DFT results

Crystal	Symmetry	Case	Method	Result	experiment
rhombohedral GaAlAsSb	R3m	-	PBE	a-axis length 4.246 Å; unit-cell edge length c 20.76 Å; mass per unit volume 4.507 g/cm3; mean nearest-neighbour (NN) spacing 2.544 Å; separation of the closest pair of atoms 2.484 Å	-
lanthanum tritelluride	-	nanosheet	PBE	a-axis length 4.430 Å; distance between the outermost atomic planes 9.573 Å	-
monoclinic ordered Mg₀.₅Zn₀.₅O	C2/m	Sb(Mg) (site 2 of 2), 1/6 substitution	r2SCAN	a-axis length 16.07 Å; unit-cell parameter b 3.077 Å; unit-cell edge length c 5.290 Å; average distance from the dopant site to its 6 nearest neighbors 2.309 Å; relative variation of the volume per atom 7.969 %	-
Ba2ZrTaO6	Fm-3m	-	PBEsol	a-axis length 8.273 Å	-
trigonal WMo₃Se₄Te₄	P3m1	Sb(Te) (site 2 of 4), 1/12 substitution	rVV10	a-axis length 3.473 Å; unit-cell edge length c 27.29 Å; average distance from the dopant site to its 3 nearest neighbors 2.812 Å; relative variation of the volume per atom -0.437 %	-
cubic indium nitride	F4̄3m	Fe(In), 1/16 substitution	PBEsol	a-axis length 4.958 Å; average distance from the dopant site to its 4 nearest neighbors 1.969 Å; relative variation of the volume per atom -1.869 %	-
α-Si3N4	P31c	-	PBE	a-axis length 7.812 Å; unit-cell edge length c 5.662 Å	a = 7.76, c = 5.62 Å (α)
tetragonal InAl₂Sb₃	I4̄m2	-	PBEsol	a-axis length 4.446 Å; unit-cell edge length c 18.81 Å	-